DFT results

Calculations on the tetragonal AlCuMg2(110) surface (space group P4mm, tetragonal) (8.5 Å film) with r2SCAN+rVV10 yield a D(E) averaged from about 0.2 eV below to about 0.2 eV above EF of 0.418 states/eV per atom.
Calculations on a neutral Ni vacancy (11-fold site) in FeNi5P (space group P4/mmm) (28-atom cell) with PBEsol yield a mean outward NN displacement Δr around the defect of -0.024 angstrom and a largest atomic shift in the host crystal of 0.050 angstrom.
Calculations on a neutral native Cs interstitial in trigonal LiCsTeCl6 (space group P312, trigonal) (27-atom cell) with r²SCAN yield a largest atomic shift in the host crystal of 0.706 angstrom.
Calculations on hexagonal HgP2 (space group P6_3/mmc, hexagonal) with MACE-MPA-0 (machine-learned potential) yield a lowest q = 0 optical phonon frequency ν_opt (minus sign if imaginary) of 12.03 cm⁻¹.
With mBEEF, we obtain for the (010) surface of In5PAs4 (space group Imm2) (10.7 Å film) an IP of 5.29 eV.
Calculations on the orthorhombic Zn5Pd(110) surface (space group Amm2, orthorhombic) (4.6 Å film) with PBEsol yield a surface energy σ of 1.01 J m⁻².
Calculations on Bi substituting for Se (site 1 of 4) in NbWSe2Te2 (space group Cm) (6.25% Bi) with r2SCAN+rVV10 yield a unit-cell parameter a of 28.18 angstrom, a lattice constant b of 3.483 angstrom, a unit-cell edge length c of 6.011 angstrom, a mean distance between the dopant and its 3 nearest neighbours of 2.944 angstrom and a per-atom volume change ΔV/V0 of 0.544 %.
Calculations on the neutral N vacancy (next to 2 N, 3 Ti and 3 Zr) in trigonal ordered Hf0.25Zr0.5Ti0.25N (space group P3m1, trigonal) (32-atom cell, from the pure elements) with r2SCAN-L (remark: doubtful: it includes the strain energy of another functional's geometry) yield an energy of formation of 3.22 eV.
With HSE06, we obtain for the tetragonal SnFr2I4(100) surface (space group I4/mmm, tetragonal) (6.1 Å film) a theoretical band-gap energy of 2.21 eV.
With PBEsol, we obtain for tetragonal MgRa2F6 (space group I4/mmm, tetragonal) a theoretical max. energy gap near EF of 6.420 eV and a theoretical gap between the highest occupied and lowest unoccupied levels of 6.420 eV.
Calculations on substitutional Cu on the Mg site in karrooite (magnesium dititanate) (1 in 6) with PBEsol yield a total magnetic moment per cell of 1 μB and a highest spin moment of any atom of 0.599 μB.
With r²SCAN, we obtain for the hexagonal Zn4AuHf(11-20) surface (space group P6/mmm, hexagonal) (4.3 Å film) a surface energy σ of 1.23 J m⁻².
With r2SCAN+SOC, we obtain for orthorhombic AlY3N (space group Cmcm, orthorhombic) a D(E) averaged from about 0.4 eV below to about 0.4 eV above EF of 0.660 states/eV per atom.
Calculations on W5Mo3 (space group R32) with PBEsol yield a D(E) averaged from about 0.4 eV below to about 0.4 eV above EF of 0.523 states/eV per atom.
With r²SCAN, we obtain for In substituting for Mn in AlB2-type MnB2 (space group P6/mmm) (1 in 8) a unit-cell parameter a of 3.033 angstrom, a unit-cell edge length c of 3.231 angstrom, a mean distance between the dopant and its 12 nearest neighbours of 2.448 angstrom and a per-atom volume change ΔV/V0 of 8.530 %.
Calculations on the B19 PtNb(100) surface (4.6 Å film) with PBEsol yield a D(E) averaged from about 0.2 eV below to about 0.2 eV above EF of 1.380 states/eV per atom.